Computed values

Task: estimate the r²SCAN result for trigonal BaGeSi [#156].
Answer: mass density 4.92 g/cm^3, formation energy with respect to competing phases 47 meV atom⁻¹, E_coh per atom 4.02 eV atom⁻¹ and DOS at the Fermi level 0.16 per eV per atom

Q: What does r2SCAN+rVV10 give for H5O2F [P21212]?
A: The mass density is 1.61 g/cm^3 and the E_coh per atom is 3.49 eV atom⁻¹.

Q: What does r²SCAN give for monoclinic Na2UTiO6 [#14]?
A: The mass density is 5.83 g/cm^3 and the E_coh per atom is 5.89 eV atom⁻¹.

Q: What does r2SCAN+U give for cubic La2CuFeO6 [#225]?
A: The mass density is 7.03 g/cm^3 and the formation energy with respect to competing phases is 37 meV atom⁻¹.

Q: What does r²SCAN give for hexagonal ThPtSb [#187]?
A: The mass density is 12.41 g/cm^3, the formation energy with respect to competing phases is 132 meV atom⁻¹, the E_coh per atom is 5.87 eV atom⁻¹ and the DOS at the Fermi level is 0.41 per eV per atom.

Task: estimate the GGA-PBE result for tetragonal zinc nickel cyanide (ZnNi(CN)4) [#119].
Answer: mass density 1.61 g/cm^3, formation energy with respect to competing phases 269 meV atom⁻¹ and E_coh per atom 5.63 eV atom⁻¹

Task: estimate the GGA-PBEsol result for Li9Cu5Si5 [I-4].
Answer: mass density 3.69 g/cm^3 and DOS at the Fermi level 0.29 per eV per atom

Q: What does r²SCAN give for LaScSb [I4/mmm]?
A: The mass density is 5.83 g/cm^3, the formation energy with respect to competing phases is -16 meV atom⁻¹, the E_coh per atom is 4.54 eV atom⁻¹ and the DOS at the Fermi level is 0.66 per eV per atom.

Q: What does r²SCAN give for monoclinic RbMoO3Cl [#8]?
A: The mass density is 3.91 g/cm^3, the formation energy with respect to competing phases is 37 meV atom⁻¹ and the E_coh per atom is 4.78 eV atom⁻¹.

Task: estimate the r²SCAN result for SrCuSi [P-6m2].
Answer: mass density 4.39 g/cm^3, E_coh per atom 3.83 eV atom⁻¹ and DOS at the Fermi level 0.50 per eV per atom

Task: estimate the r2SCAN+rVV10 result for sulvanite-type copper tantalum telluride.
Answer: mass density 7.12 g/cm^3, formation energy with respect to competing phases -70 meV atom⁻¹ and E_coh per atom 4.14 eV atom⁻¹

In experiments on TeI (β, C2/m), the density is 5.56 g/cm³ (single crystal).
Task: estimate the r²SCAN result for rhombohedral tellurium(I) iodide (TeI) [#166].
Answer: mass density 5.54 g/cm^3, formation energy with respect to competing phases 60 meV atom⁻¹ and E_coh per atom 1.80 eV atom⁻¹

Q: What does r²SCAN give for orthorhombic Zn2SnS3 [#62]?
A: The mass density is 4.39 g/cm^3 and the E_coh per atom is 3.30 eV atom⁻¹.

Q: What does r2SCAN+D4 give for TaSeS [P3m1]?
A: The mass density is 7.67 g/cm^3, the formation energy with respect to competing phases is 29 meV atom⁻¹ and the DOS at the Fermi level is 0.53 per eV per atom.

Q: What does r2SCAN+rVV10 give for tetragonal AgInSe [#129]?
A: The mass density is 6.85 g/cm^3, the formation energy with respect to competing phases is 244 meV atom⁻¹ and the E_coh per atom is 3.03 eV atom⁻¹.

Q: What does r2SCAN+rVV10 give for tetragonal Cs2SnI4 [#139]?
A: The mass density is 4.17 g/cm^3, the formation energy with respect to competing phases is 32 meV atom⁻¹ and the E_coh per atom is 2.80 eV atom⁻¹.

Task: estimate the r2SCAN+rVV10 result for hexagonal Li2Sr2SbP [#187].
Answer: mass density 3.80 g/cm^3, formation energy with respect to competing phases 40 meV atom⁻¹ and E_coh per atom 3.36 eV atom⁻¹

Q: What does r²SCAN give for cubic IrBe2Al [#216]?
A: The mass density is 8.58 g/cm^3, the E_coh per atom is 4.93 eV atom⁻¹ and the DOS at the Fermi level is 0.325 per eV per atom.

Q: What does r²SCAN give for tetragonal LaNi2P2 [#139]?
A: The mass density is 6.59 g/cm^3, the E_coh per atom is 5.06 eV atom⁻¹ and the DOS at the Fermi level is 0.611 per eV per atom.

Q: What does r2SCAN+rVV10 give for monoclinic Rb2Cd3SnAs4 [#8]?
A: The mass density is 5.34 g/cm^3, the formation energy with respect to competing phases is -7 meV atom⁻¹, the E_coh per atom is 2.55 eV atom⁻¹ and the DOS at the Fermi level is 0.08 per eV per atom.

Measurements on BeO (P63mc) find a cohesive energy of 1183.1 kJ/mol (298.15 K, enthalpy of atomisation at 298 K). Measurements on BeO (α, P63mc) find a density of 3.01 g/cm³.
Q: What does r²SCAN give for orthorhombic beryllium monoxide (BeO) [#62]?
A: The mass density is 2.71 g/cm^3 and the E_coh per atom is 6.23 eV atom⁻¹.

Task: estimate the r²SCAN result for fluorite-type rhodium dihydride.
Answer: mass density 8.60 g/cm^3, E_coh per atom 3.37 eV atom⁻¹ and DOS at the Fermi level 0.24 per eV per atom

Measurements on ThTe (Pm-3m) find a density of 10.65 g/cm³ (CsCl type, X-ray density).
Q: What does r2SCAN+rVV10 give for CsCl-type thorium monotelluride?
A: The mass density is 10.45 g/cm^3, the formation energy with respect to competing phases is -88 meV atom⁻¹, the E_coh per atom is 5.65 eV atom⁻¹ and the DOS at the Fermi level is 0.40 per eV per atom.

Q: What does r²SCAN give for Ti3Be2C2N2 [R-3m]?
A: The mass density is 4.52 g/cm^3, the formation energy with respect to competing phases is 58 meV atom⁻¹, the E_coh per atom is 6.34 eV atom⁻¹ and the DOS at the Fermi level is 0.27 per eV per atom.